With PBEsol, we obtain for the neutral ruthenium vacancy in CsCl-type SiRu (32-site supercell) a density of states within about 0.4 eV of the Fermi level of 0.213 states/eV per atom.
Calculations on cubic ThAs (Pm-3m) with r2SCAN yield a density of states within about 0.4 eV of the Fermi level of 0.698 states/eV per atom, a shear modulus (Hill average) of 36.01 GPa, a Young's modulus (Hill average) of 96.58 GPa, an elastic constant C11 of 165.9 GPa, an elastic constant C12 of 69.16 GPa and an elastic constant C44 of 29.51 GPa.
With GFN1-xTB (tight binding), we obtain for a tantalum substitutional on niobium in hexagonal NbMoSe4 (P-6m2) (1 of 4 replaced) (remark: doubtful: it relaxed to a cell whose proportions differ from the given one's by over 8%) a density of states within about 0.4 eV of the Fermi level of 0.521 states/eV per atom.
Calculations on neutral tantalum on the aluminum site (site 2 of 5) in trigonal TaWAl10 (P312) (36-site supercell) with PW91 yield a density of states within about 0.4 eV of the Fermi level of 0.253 states/eV per atom.